Simulation summary

r2SCAN predicts that a Zn atom (bonded to 4 O; 3.56 Å from the defect) at an O vacancy holding one H (charge -1; as H on metal; the missing O was bonded to 4 Zn; nearest metals Zn at 1.1 Å, Zn at 1.6 Å, Zn at 2.2 Å, Zn at 3.2 Å and Zn at 3.3 Å) in amorphous In-Ga-Zn oxide (In:Ga:Zn = 1:1:4) (remark: not checked against measurements; a learned potential made the glass; metals trap two of the electrons, and in HSE06 such forms are almost never as stable as charge +1; includes a lasting rearrangement of the glass; without the cell's charged background, about 0.2 eV higher per unit of positive charge; with the core hole its sign may differ) has a Zn 1s XPS binding energy shift (initial-state approximation) referenced to the mean of all Zn sites in the defect-free film of -0.38 eV and a ΔEB(Zn 1s, initial state) with respect to the same site in the defect-free cell of -0.04 eV.

r2SCAN gives a Zn atom (bonded to 4 O; 3.82 Å from the defect) at an O vacancy holding two H (charge +2; as one H on metal and a hydroxyl; the missing O was bonded to 3 In; nearest metals In at 2.0 Å, In at 2.3 Å, In at 2.6 Å, In at 2.9 Å and In at 3.3 Å) in In-Ga-Zn oxide (amorphous, 5:1:6 metal atomic ratio) (remark: not checked against measurements; a learned potential made the glass; without the cell's charged background, about 0.2 eV higher per unit of positive charge; with the core hole its sign may differ) a Zn 1s XPS binding energy shift (initial-state approximation) referenced to the mean of all Zn sites in the defect-free film of 0.06 eV and a ΔEB(Zn 1s, initial state) with respect to the same site in the defect-free cell of 0.03 eV.

r2SCAN gives a Zn atom (bonded to 4 O; 4.00 Å from the defect) at interstitial H (charge -1; as H on metal; nearest metals Ga at 1.6 Å, Zn at 2.3 Å, Zn at 2.5 Å, In at 3.1 Å and Ga at 3.1 Å) in InGaZnO4 quenched into the amorphous state at 270 K ps⁻¹ (remark: not checked against measurements; a learned potential made the glass; usually not the lowest form at this charge; without the cell's charged background, about 0.2 eV higher per unit of positive charge; with the core hole its sign may differ) a Zn 1s XPS binding energy shift (initial-state approximation) referenced to the mean of all Zn sites in the defect-free film of 0.09 eV and a ΔEB(Zn 1s, initial state) with respect to the same site in the defect-free cell of -0.18 eV.

r2SCAN predicts that a Zn atom (neighbours O at 1.87, 1.87 and 1.89 Å; nearest metal Zn at 3.10 Å; 2.71 Å from the defect) at an O vacancy (charge +2; the missing O was bonded to 1 In and 3 Zn; nearest metals Zn at 2.0 Å, Zn at 2.3 Å, In at 2.6 Å, Zn at 2.7 Å and Zn at 3.3 Å) in non-crystalline In-Zn oxide of metal composition In:Zn = 1:3 (remark: not checked against measurements; a learned potential made the glass; without the cell's charged background, about 0.2 eV higher per unit of positive charge; with the core hole its sign may differ) has a Zn 1s XPS binding energy shift (initial-state approximation) referenced to the mean of all Zn sites in the defect-free film of 0.38 eV and a ΔEB(Zn 1s, initial state) with respect to the same site in the defect-free cell of 0.53 eV.

r2SCAN predicts that a Zn atom (bonded to 5 O; 3.49 Å from the defect) at interstitial H (charge -1; as H on metal; nearest metals In at 1.8 Å, Ga at 2.6 Å, Zn at 2.7 Å, Zn at 2.7 Å and In at 2.7 Å) in In-Ga-Zn oxide (amorphous, 2:1:1 metal atomic ratio) (remark: not checked against measurements; a learned potential made the glass; usually not the lowest form at this charge; includes a lasting rearrangement of the glass; without the cell's charged background, about 0.2 eV higher per unit of positive charge; with the core hole its sign may differ) has a Zn 1s XPS binding energy shift (initial-state approximation) referenced to the mean of all Zn sites in the defect-free film of -0.03 eV and a ΔEB(Zn 1s, initial state) with respect to the same site in the defect-free cell of 0.04 eV.

r2SCAN predicts that a Zn atom (bonded to 4 O; 2.49 Å from the defect) at an O vacancy holding two H (charge 0; as two H on metals; the missing O was bonded to 2 In and 2 Zn; nearest metals Zn at 1.9 Å, In at 2.1 Å, In at 2.2 Å, Zn at 3.0 Å and Zn at 3.3 Å) in amorphous In-Zn oxide (In:Zn = 1:2) (remark: not checked against measurements; a learned potential made the glass; with the core hole its sign may differ) has a Zn 1s XPS binding energy shift (initial-state approximation) referenced to the mean of all Zn sites in the defect-free film of -0.15 eV and a ΔEB(Zn 1s, initial state) with respect to the same site in the defect-free cell of -0.32 eV.

r2SCAN gives a Zn atom (bonded to 4 O; 2.92 Å from the defect) at an O vacancy (charge +2; the missing O was bonded to 1 In, 1 Ga and 2 Zn; nearest metals Ga at 1.9 Å, In at 2.4 Å, Zn at 2.4 Å, Zn at 2.9 Å and Zn at 3.0 Å) in In-Ga-Zn oxide (amorphous, 3:1:2 metal atomic ratio) (remark: not checked against measurements; a learned potential made the glass; includes a lasting rearrangement of the glass; without the cell's charged background, about 0.2 eV higher per unit of positive charge; with the core hole its sign may differ) a Zn 1s XPS binding energy shift (initial-state approximation) referenced to the mean of all Zn sites in the defect-free film of 0.14 eV and a ΔEB(Zn 1s, initial state) with respect to the same site in the defect-free cell of 0.21 eV.

r2SCAN gives a Zn atom (bonded to 4 O; 3.64 Å from the defect) at an O vacancy holding one H (charge -1; as H on metal; the missing O was bonded to 1 In, 1 Ga and 2 Zn; nearest metals In at 1.4 Å, In at 2.1 Å, In at 2.1 Å, Zn at 3.0 Å and Ga at 3.4 Å) in In-Ga-Zn oxide (amorphous, 4:2:3 metal atomic ratio) (remark: not checked against measurements; a learned potential made the glass; metals trap two of the electrons, and in HSE06 such forms are almost never as stable as charge +1; without the cell's charged background, about 0.2 eV higher per unit of positive charge; with the core hole its sign may differ) a Zn 1s XPS binding energy shift (initial-state approximation) referenced to the mean of all Zn sites in the defect-free film of 0.14 eV and a ΔEB(Zn 1s, initial state) with respect to the same site in the defect-free cell of -0.13 eV.

r2SCAN gives a Zn atom (bonded to 5 O; 3.26 Å from the defect) at interstitial H (charge -1; as H on metal; nearest metals Zn at 1.6 Å, Zn at 1.8 Å, Ga at 2.8 Å, Ga at 2.9 Å and Ga at 3.1 Å) in non-crystalline Ga-Zn oxide of metal composition Ga:Zn = 1:2 (remark: not checked against measurements; a learned potential made the glass; usually not the lowest form at this charge; without the cell's charged background, about 0.2 eV higher per unit of positive charge; with the core hole its sign may differ) a Zn 1s XPS binding energy shift (initial-state approximation) referenced to the mean of all Zn sites in the defect-free film of -0.05 eV and a ΔEB(Zn 1s, initial state) with respect to the same site in the defect-free cell of -0.05 eV.

r2SCAN gives a Zn atom (bonded to 4 O; 3.27 Å from the defect) at interstitial H (charge -1; as H on metal; nearest metals Zn at 1.7 Å, Zn at 1.8 Å, Zn at 2.6 Å, Zn at 3.3 Å and Zn at 3.3 Å) in non-crystalline Ga-Zn oxide of metal composition Ga:Zn = 1:5 (remark: not checked against measurements; a learned potential made the glass; usually not the lowest form at this charge; without the cell's charged background, about 0.2 eV higher per unit of positive charge; with the core hole its sign may differ) a Zn 1s XPS binding energy shift (initial-state approximation) referenced to the mean of all Zn sites in the defect-free film of -0.07 eV and a ΔEB(Zn 1s, initial state) with respect to the same site in the defect-free cell of -0.03 eV.

r2SCAN predicts that a Zn atom (bonded to 4 O and 1 H; to 4 O without the defect; 1.85 Å from the defect) at interstitial H (charge -1; as H on metal; nearest metals Zn at 1.6 Å, Zn at 1.9 Å, Zn at 2.6 Å, Ga at 2.8 Å and Zn at 3.2 Å) in In-Ga-Zn oxide (amorphous, 1:1:2 metal atomic ratio) (remark: not checked against measurements; a learned potential made the glass; usually not the lowest form at this charge; without the cell's charged background, about 0.2 eV higher per unit of positive charge; with the core hole its sign may differ) has a Zn 1s XPS binding energy shift (initial-state approximation) referenced to the mean of all Zn sites in the defect-free film of 0.54 eV and a ΔEB(Zn 1s, initial state) with respect to the same site in the defect-free cell of -0.34 eV.

r2SCAN predicts that a Zn atom (bonded to 4 O; 2.54 Å from the defect) at an O vacancy (charge +2; the missing O was bonded to 4 Zn; nearest metals Zn at 2.2 Å, Zn at 2.3 Å, Zn at 2.5 Å, Zn at 2.6 Å and Zn at 2.7 Å) in In-Ga-Zn oxide (amorphous, 1:3:6 metal atomic ratio) (remark: not checked against measurements; a learned potential made the glass; without the cell's charged background, about 0.2 eV higher per unit of positive charge; with the core hole its sign may differ) has a Zn 1s XPS binding energy shift (initial-state approximation) referenced to the mean of all Zn sites in the defect-free film of 0.69 eV and a ΔEB(Zn 1s, initial state) with respect to the same site in the defect-free cell of 0.66 eV.